Calculated properties

r2SCAN+rVV10 gives the reaction C2H2(g) → C2H2* (addition to dangling bonds; one C atom bonds to each site) at two neighbouring rebonded atoms at a step's foot (bare Si and bare Si) on rebonded SB steps on clean Si(001)-(2×1) (A = 4.73 nm² per surface cell) (remark: a structure isn't fully relaxed; the steps were kept buckled, though a level form with spins is lower in some methods) a zero-point vibrational energy (ZPVE) correction to the reaction energy of the product relative to the separated reactants of 0.15 eV. r2SCAN+rVV10 predicts that the etch step H(g) → H (on the site's neighbour Si), with the surface's Si-Si parted (the first reaction of H• near the Si-Si back bond of (*Ge)(*GeF)(*Si)SiF) on Si0.5Ge0.5(100)(2×1) with two F per dimer (one on each atom) (near the site: one Si that starts bonded to Si at 2.35, Si at 2.36, Si at 2.37 and Ge at 2.40 Å, 1.22 nm² cell) (remark: one random arrangement of the alloy) has a change in zero-point energy from the separated reactants to the product of 0.18 eV.